crystal  case  theory  remark  result
a C vacancy near the interface of SiO2 on the polar faces of 4H-SiC (model 3)  3.2 Å into the 4H-SiC from interface 2, the C face, (000-1), of 4H-SiC against SiO2, at a site bonded to 4 Si  HSE06  one site in one model; a metastable level; a nearby site is lower; a lower state of another sort isn't counted; includes a wider rearrangement of the stack; involves a charge that breaks a bond of the interface's own; this method missed its lab check  transition level above valence band of 4H-SiC (+1/0) 1.07 eV; transition level below conduction band of 4H-SiC (+1/0) 2.06 eV; transition level above valence band of amorphous SiO2 (+1/0) 3.76 eV; transition level below conduction band of amorphous SiO2 (+1/0) 3.72 eV
Si vacancy near the interface of an Al₂O₃ layer on 4H-SiC(0001)  1.4 Å into the 4H-SiC from interface 2, the C face, (000-1), of 4H-SiC against Al2O3, at a site bonded to 4 C  TASK  one site in one model; a metastable level in HSE06; the defect moves or rebonds away from this site; the same calculation in HSE06 missed its lab check  transition level above valence band of 4H-SiC (+1/0) 2.33 eV